formula & functional & remark & result & experiment \\
\hline
CaGa₄O₇ (110)/Si (100) heterojunction & r2SCAN+rVV10 with HSE06 band edges & - & valence-band edge of CaGa₄O₇ above that of Si -3.64 eV; conduction-band edge of CaGa₄O₇ above that of Si -0.274 eV & - \\
Ba₃As₁₄ (010)/B (112̄0) heterojunction & r2SCAN+rVV10 with HSE06 band edges & - & valence-band edge of Ba₃As₁₄ above that of B -0.706 eV; conduction-band edge of Ba₃As₁₄ above that of B -1.00 eV & - \\
CuAlSe₂ (110)/Gd₂O₃ (110) heterojunction & r2SCAN+rVV10 with HSE06 band edges & 4f levels left out & valence-band edge of CuAlSe₂ above that of Gd₂O₃ 3.09 eV; conduction-band edge of CuAlSe₂ above that of Gd₂O₃ 0.0102 eV & - \\
BaHBr (001)/InP (110) heterojunction & r2SCAN+rVV10 with HSE06 band edges & - & valence-band edge of BaHBr above that of InP -1.12 eV; conduction-band edge of BaHBr above that of InP 1.58 eV & - \\
InSb (110)/GdScO₃ (001) heterojunction & r2SCAN+rVV10 with HSE06 band edges & 4f levels left out & valence-band edge of InSb above that of GdScO₃ 2.89 eV; conduction-band edge of InSb above that of GdScO₃ -3.30 eV & - \\
R-3c Al2O3(01-12) on I-42m NiSi3P4(102) & r2SCAN+rVV10 with HSE06 band edges & - & valence-band edge of Al₂O₃ above that of NiSi₃P₄ -4.68 eV; conduction-band edge of Al₂O₃ above that of NiSi₃P₄ 2.60 eV & - \\
LaYO₃ (110)/hexagonal MoTe₂ (0001) heterojunction & r2SCAN+rVV10 with HSE06 band edges & - & valence-band edge of LaYO₃ above that of MoTe₂ -1.04 eV; conduction-band edge of LaYO₃ above that of MoTe₂ 4.11 eV & - \\
Bi₂TeO₆ (010)/ZnAl₂Se₄ (001) heterojunction, lattice match 3 & r2SCAN+rVV10 with HSE06 band edges & - & valence-band edge of Bi₂TeO₆ above that of ZnAl₂Se₄ -1.44 eV; conduction-band edge of Bi₂TeO₆ above that of ZnAl₂Se₄ -1.70 eV & - \\
P-3m1 MgBr2(0001) on Fd-3m Ge(100), fit 2 & r2SCAN+rVV10 with HSE06 band edges & - & valence-band edge of MgBr₂ above that of Ge -3.77 eV; conduction-band edge of MgBr₂ above that of Ge 1.02 eV & - \\
P-3m1 TiS2(0001) on P63/mmc MoSe2(0001) & r2SCAN+rVV10 with HSE06 band edges & - & valence-band edge of TiS₂ above that of MoSe₂ 0.0539 eV; conduction-band edge of TiS₂ above that of MoSe₂ -0.733 eV & - \\
InP (110)/orthorhombic BaTiO₃ (010) heterojunction & r2SCAN+rVV10 with HSE06 band edges & - & valence-band edge of InP above that of BaTiO₃ 3.05 eV; conduction-band edge of InP above that of BaTiO₃ 0.917 eV & - \\
cubic CdSe (111)A/Sb₂Te₂Se (0001) heterojunction & r2SCAN+rVV10 with HSE06 band edges & - & valence-band edge of CdSe above that of Sb₂Te₂Se -0.261 eV; conduction-band edge of CdSe above that of Sb₂Te₂Se 0.922 eV & - \\
TiS₃ (001)/Se (101̄0) heterojunction & r2SCAN+rVV10 with HSE06 band edges & - & valence-band edge of TiS₃ above that of Se -0.515 eV; conduction-band edge of TiS₃ above that of Se -1.00 eV & - \\
Fm-3m BaTe(100) on P213 RuGe(100) & r2SCAN+rVV10 with HSE06 band edges & - & valence-band edge of BaTe above that of RuGe -0.462 eV; conduction-band edge of BaTe above that of RuGe 1.03 eV & - \\
MgIn₂S₄ (100)/In₂S₃ (001) heterojunction & r2SCAN+rVV10 with HSE06 band edges & - & valence-band edge of MgIn₂S₄ above that of In₂S₃ -0.531 eV; conduction-band edge of MgIn₂S₄ above that of In₂S₃ 0.264 eV & - \\
hexagonal BN (0001)/SrMg₂Bi₂ (101̄1) heterojunction & r2SCAN+rVV10 with HSE06 band edges & - & valence-band edge of BN above that of SrMg₂Bi₂ -3.87 eV; conduction-band edge of BN above that of SrMg₂Bi₂ 1.09 eV & - \\
Cs₂ZrCl₆ (100)/orthorhombic BiVO₄ (010) heterojunction & r2SCAN+rVV10 with HSE06 band edges & - & valence-band edge of Cs₂ZrCl₆ above that of BiVO₄ 0.839 eV; conduction-band edge of Cs₂ZrCl₆ above that of BiVO₄ 2.21 eV & - \\
AgBr (100)/BaMg₂Bi₂ (0001) heterojunction & r2SCAN+rVV10 with HSE06 band edges & - & valence-band edge of AgBr above that of BaMg₂Bi₂ -1.52 eV; conduction-band edge of AgBr above that of BaMg₂Bi₂ -0.146 eV & - \\
MgO (100)/Ge (100) heterojunction, lattice match 3 & r2SCAN+rVV10 with HSE06 band edges & - & valence-band edge of MgO above that of Ge -2.17 eV; conduction-band edge of MgO above that of Ge 3.85 eV & the interface of Ge with MgO: valence band offset 3.68 eV (Ge's edge is the higher, MgO film on n-type Ge(001), XPS core-level), conduction band offset 3.48 eV (MgO's edge is the higher, from measured valence offset and band gaps 7.83 and 0.67 eV, XPS core-level) \\
ThS₂ (001)/hexagonal MoTe₂ (0001) heterojunction & r2SCAN+rVV10 with HSE06 band edges & - & valence-band edge of ThS₂ above that of MoTe₂ 0.0949 eV; conduction-band edge of ThS₂ above that of MoTe₂ 0.534 eV & - \\
Fd-3m C(111) on P63/m Si3N4(0001) & r2SCAN+rVV10 with HSE06 band edges & - & valence-band edge of C above that of Si₃N₄ 1.43 eV; conduction-band edge of C above that of Si₃N₄ 0.943 eV & the interface of C with Si3N4: valence band offset 2.7 eV (C's edge is the higher, film, C is epitaxial graphene on 6H-SiC, XPS) \\
P21/m HfS3(001) on I4/mmm Ca4Sb2O(001) & r2SCAN+rVV10 with HSE06 band edges & - & valence-band edge of HfS₃ above that of Ca₄Sb₂O -1.52 eV; conduction-band edge of HfS₃ above that of Ca₄Sb₂O -0.950 eV & - \\
CaSc₂O₄ (100)/AgGaTe₂ (103) heterojunction & r2SCAN+rVV10 with HSE06 band edges & - & valence-band edge of CaSc₂O₄ above that of AgGaTe₂ -1.75 eV; conduction-band edge of CaSc₂O₄ above that of AgGaTe₂ 2.38 eV & - \\
Bi₂Se₃ (0001)/cubic ZrO₂ (111) heterojunction & r2SCAN+rVV10 with HSE06 band edges & - & valence-band edge of Bi₂Se₃ above that of ZrO₂ 1.96 eV; conduction-band edge of Bi₂Se₃ above that of ZrO₂ -2.81 eV & - \\
Fm-3m HoN(100) on R-3c Al2O3(0001) & r2SCAN+rVV10 with HSE06 band edges & 4f levels left out & valence-band edge of HoN above that of Al₂O₃ 4.00 eV; conduction-band edge of HoN above that of Al₂O₃ -3.37 eV & - \\
tetragonal BaTiO₃ (110)/BaSe₃ (100) heterojunction & r2SCAN+rVV10 with HSE06 band edges & - & valence-band edge of BaTiO₃ above that of BaSe₃ -1.79 eV; conduction-band edge of BaTiO₃ above that of BaSe₃ -0.363 eV & - \\
MgTe (112̄0)/Cu₂ZnSnS₄ (001) heterojunction & r2SCAN+rVV10 with HSE06 band edges & - & valence-band edge of MgTe above that of Cu₂ZnSnS₄ 0.374 eV; conduction-band edge of MgTe above that of Cu₂ZnSnS₄ 2.16 eV & - \\
Fm-3m CaF2(110) on P-4m2 CdZnTe2(100) [zincblende (110)] & r2SCAN+rVV10 with HSE06 band edges & - & valence-band edge of CaF₂ above that of CdZnTe₂ -4.72 eV; conduction-band edge of CaF₂ above that of CdZnTe₂ 3.25 eV & - \\
SrO (100)/cubic CdS (100) heterojunction & r2SCAN+rVV10 with HSE06 band edges & - & valence-band edge of SrO above that of CdS -0.549 eV; conduction-band edge of SrO above that of CdS 2.12 eV & - \\
Sb₂S₃ (101)/SrTiO₃ (100) heterojunction, lattice match 3 & r2SCAN+rVV10 with HSE06 band edges & - & valence-band edge of Sb₂S₃ above that of SrTiO₃ 2.15 eV; conduction-band edge of Sb₂S₃ above that of SrTiO₃ 0.600 eV & - \\
ZnGa₂S₄ (100)/BeSe (100) heterojunction & r2SCAN+rVV10 with HSE06 band edges & - & valence-band edge of ZnGa₂S₄ above that of BeSe -0.787 eV; conduction-band edge of ZnGa₂S₄ above that of BeSe -0.550 eV & - \\
InF₃ (0001)/CaF₂ (111) heterojunction & r2SCAN+rVV10 with HSE06 band edges & - & valence-band edge of InF₃ above that of CaF₂ -0.818 eV; conduction-band edge of InF₃ above that of CaF₂ -3.87 eV & - \\